First-principles data

GaLuPAs [Pmm2, orthorhombic] (-0.8% biaxial strain in the (010) plane) was studied in PBEsol, where its longest Lu–neighbour distance in the first coordination sphere equals 2.683 Å and its out-of-plane strain ε_⊥ for the (010) orientation equals 0.749 %.